First-principles data

| compound | space group | system | theory | calculated band gap [eV] |
|---|---|---|---|---|
| Bi1 La1 O6 Zr1 | P312, trigonal | - | DD-r2SCANH+SOC | 4.48 |
| Mg1 Mo1 Ti2 | P4/mmm, tetragonal | - | HSE06 | 0.00 |
| Ag2 Hg1 S3 Si1 Te1 | Cm, monoclinic | - | PBEsol | 0.16 |
| Al1 As4 Ga1 In2 | Cm, monoclinic | - | GW (G0W0 from HSE06) | 1.14 |
| As1 Ga4 P1 Sb2 | I-4, tetragonal | uniaxially strained by +0.5% along [100] | r²SCAN | 0.88 |
| Ag1 Au1 S1 | P21/m, monoclinic | +2% biaxial (100) strain at constant perpendicular cell length | vdW-DF-cx | 0.42 |
| Bi1 Sb3 Tl4 | I4/mmm, tetragonal | constrained to the In4BiSb3 lattice | HSE06+D3(BJ) | 0.00 |
| Ag2 Au3 Sn1 | R32, rhombohedral | - | HSE06 | 0.00 |
| Ge1 Mg2 N4 Sn1 | I-4, tetragonal | - | r²SCAN | 2.23 |
| AgInGeS4 | I-4 | - | PBEsol+D3 | 1.46 |
| Ge2Si5C | Amm2 | - | SCAN+rVV10 | 0.00 |
| Ir3 Rh1 | Pm-3m, cubic | - | LDA | 0.00 |
| Cu1 F1 P1 Sr1 | P4/nmm, tetragonal | constrained to the SrCuAsF lattice | HSE06 | 0.00 |
| wolframite InTaO4 | - | uniaxially strained by -1% along [010] | r²SCAN | 4.26 |
| As2 Cs1 Mg2 Rb1 | P4mm, tetragonal | - | HSE06 | 1.79 |
| Ge5SSeTe3 | Cm | - | r2SCAN+SOC | 0.50 |